amorphous SiO$_2$ bearing 1.4 free OH groups per nm², ligand transfer O* + SOF2 → O-SOF* + F*, which hands F to a top Si atom (originally bonded to 4 O), surface unit cell of 1.45 nm² | HSE06-D3(BJ)//r2SCAN+rVV10 (remark: not checked against measurements; one patch of a glass that a learned potential made; the site is in a strained three-membered ring; the surface is metastable, as it has a lower form) | activation energy from the adsorbed state: 1.49 eV | transition-state energy vs. reactants at infinite separation: 1.00 eV | transition-state energy relative to the final state, E$_{TS}$ − E$_{FS}$: 2.95 eV | effective barrier, defined as the largest rise from any state to a later state: 1.49 eV